DFT results

Task: estimate the HSE result for SrAl2Te4(100) (P4/nbm, tetragonal) (12.3 Å film).
Answer: ionization energy 6.09 eV

Task: estimate the r²SCAN result for TlAuI6(100) (C2/m, monoclinic) (14.4 Å film).
Answer: ionization energy 5.97 eV

Q: What does WC give for Y2SSeH2(11-20) (P-3m1, trigonal) (3.8 Å film)?
A: The ionization energy is 5.68 eV.

Q: What does HSE12s give for a (100)-oriented film of Zn2Ge3O8 (about 10 Å thick (on the ordered crystal's own axes), with Cd for the outermost Zn)?
A: The ionization energy is 5.99 eV.

Task: estimate the N12 result for a freestanding sheet of GeP.
Answer: ionization energy 5.57 eV

Task: estimate the r²SCAN result for ordered Mg0.5Zn0.5S(11-20) (P3m1, trigonal) (7.8 Å film).
Answer: ionization energy 6.55 eV

Task: estimate the HISS result for NaGaSi(11-20) (P63/mmc, hexagonal) (6.1 Å film).
Answer: ionization energy 4.33 eV

Task: estimate the r2SCAN+SOC result for a sheet of Hf3Zr2S8Te2.
Answer: ionization energy 5.31 eV

Task: estimate the r²SCAN result for CsHgBrI2(001) (P21/m, monoclinic) (8.2 Å film).
Answer: ionization energy 6.10 eV

Task: estimate the r²SCAN result for K2HgSeTe(100) (P21/m, monoclinic) (15.9 Å film).
Answer: ionization energy 4.01 eV

Q: What does GAM give for Rb2CdZn2O4(110) (C2/m, monoclinic) (6.5 Å film)?
A: The ionization energy is 3.91 eV.

Task: estimate the TASK result for a neutral oxygen vacancy defect (VO) in a sheet of ScOBr (24-atom cell).
Answer: ionization energy 5.48 eV